Calculations on an O atom (bonded to 3 In and 1 Ga at 1.92 to 2.39 Å) in amorphous ternary oxide containing indium and gallium in a mole ratio of 2 to 1 (quenched sample no. 5, free of defects) with r²SCAN with semicore states (remark: such values missed their lab check; a learned potential made the glass) yield a ¹⁷O NMR quadrupolar coupling parameter C_Q of 2.57 MHz.